DFT (r2SCAN) gives Ge5Te6 (space group R-3m, #166) a magnetic moment of 0.00 Bohr magnetons per atom.
DFT (r2SCAN) gives MgGa2SnN4 (space group I-42m, #121) a magnetic moment of 0.00 Bohr magnetons per atom.
DFT (r2SCAN) gives Pd3In7 (space group Im-3m, #229) a magnetic moment of 0.00 Bohr magnetons per atom.
r2SCAN+rVV10 gives ordered W0.75Mo0.25S2 (space group P-6m2, #187) a magnetic moment of 0.00 Bohr magnetons per atom.
optB86b-vdW gives β-AuSe (space group C2/m) a magnetic moment of 0.00 Bohr magnetons per atom.
DFT (r2SCAN) gives Y4Mg3Tl (space group R-3m) a magnetic moment of 0.00 Bohr magnetons per atom.
DFT (r2SCAN) gives Al2CTe (space group I-42d, #122) a magnetic moment of 0.00 Bohr magnetons per atom.
r2SCAN+rVV10 predicts that TlSmS2 (space group R-3m, #166) (remark: 4f moments left out) has a magnetic moment of 0.00 Bohr magnetons per atom.
DFT (r2SCAN) gives Ag3PSe4 (space group Pmn21, #31) a magnetic moment of 0.00 Bohr magnetons per atom.
rev-vdW-DF2 gives Nb3MoSe8 (space group Pm, #6) a magnetic moment of 0.00 Bohr magnetons per atom.
r2SCAN+U predicts that orthoferrite TmFeO3 (remark: 4f moments left out) has a magnetic moment of 0.00 Bohr magnetons per atom.
r2SCAN+rVV10 gives Si2BP (space group P2221, #17) a magnetic moment of 0.00 Bohr magnetons per atom.
DFT (r2SCAN) gives MnFe3Al4 (space group P4/mmm) a magnetic moment of 0.07 Bohr magnetons per atom.
r2SCAN+U+rVV10 predicts that Co(NO3)2·2H2O (space group P21/c) has a magnetic moment of 0.00 Bohr magnetons per atom.
r2SCANh gives ScInS3 (space group Cmc21, #36) a magnetic moment of 0.00 Bohr magnetons per atom.
DFT (r2SCAN) predicts that Mn4Co3 (space group I4/mmm) has a magnetic moment of 0.00 Bohr magnetons per atom.